DFT results

crystal	symmetry	functional	a [Å]	unit-cell parameter c [Å]	density ρ [g/cm^3]	average nearest-neighbour interatomic distance [Å]	minimum nearest-neighbour distance [Å]
rhombohedral BaCaF2	No. 166	r²SCAN	4.392	18.90	3.397	2.358	2.247